Task: estimate the SevenNet-0 (machine-learned potential) result for In₂GaAlO₆ [P6̄m2].
Answer: formation energy -2.03 eV per atom

Q: What does PET-OMAD-S (machine-learned potential) give for Mg₃Al₂N₄ [C2/c] (+2.4% uniaxial strain along [100])?
A: The energy relative to the unstrained cell is 2.151 meV/atom and the uniaxial stress, positive in tension is 2.561 GPa.

Task: estimate the DFT (PBE) result for CuPt-ordered InGaSb₂ [R3m] (-1.6% biaxial strain in the (0001) plane).
Answer: strain normal to the (0001) plane 0.832 %

Q: What does EAM (force field) give for β1-Cu₃Al [Fm3̄m]?
A: The volume is 11.3 Å³ per atom.

Task: estimate the PET-OMat-S (machine-learned potential) result for In₃ClBr₂ [P6̄m2].
Answer: bulk modulus 17 GPa

Q: What does LDA+SOC give for a sheet of As2Te3?
A: The electron affinity is 4.44 eV.

Task: estimate the SevenNet-0 (machine-learned potential) result for Si₃Sb₄ [P6₃].
Answer: shear modulus (Hill average) 7.91 GPa, Young's modulus (Hill average) 22.01 GPa and energy relative to the P63/m structure -6.97 meV/atom

Task: estimate the PET-OMat-S (machine-learned potential) result for ScTlSe2 [R-3m] (remark: without LO-TO splitting).
Answer: highest zone-center phonon frequency 251 cm⁻¹